[r²SCAN+SOC] AuCs2SbCl6 in P4/mmm (remark: doubtful): density of states at the Fermi level = 0.115 states/eV per atom
[GGA-PBEsol] WZrSi4 in F222: density of states at the Fermi level = 0.285 states/eV per atom
[DFT-LDA] NiPt5Ge2Si2 in Cm, -3% biaxial strain in the (001) plane, other dimensions held: density of states at the Fermi level = 0.337 states/eV per atom, mean in-plane stress, positive in tension = -15.98 GPa
[DFT-LDA] Pt in Fm-3m, +2.4% biaxial strain in the (111) plane: density of states at the Fermi level = 1.732 states/eV per atom, mean Fermi velocity = 4.390 10⁵ m/s, energy relative to the unstrained cell = 17.12 meV/atom, mean in-plane stress, positive in tension = 7.630 GPa
[vdW-DF-C09] HfCl3 in P-31m: density of states at the Fermi level = 0.710 states/eV per atom
[r²SCAN] NiPtGeSi in P2_1, +3% biaxial strain in the (100) plane: density of states at the Fermi level = 0.452 states/eV per atom
[GGA-PBE] TaSiC2 in P-4m2, on the lattice of VSiC2: density of states at the Fermi level = 0.489 states/eV per atom, mean Fermi velocity = 4.392 10⁵ m/s
[WC] γ′-Fe4C: density of states at the Fermi level = 1.155 states/eV per atom, spin polarisation near the Fermi level = -80.97 %, largest spin moment on one atom = 2.795 μB